HSE06 predicts that NbSi$_{15}$B$_8$P$_8$ (No. 5) has a calculated band gap of 0.7 eV.
r2SCAN+rVV10 gives CaAl4 (I4/mmm) a net spin moment of 0.0 Bohr magnetons per atom.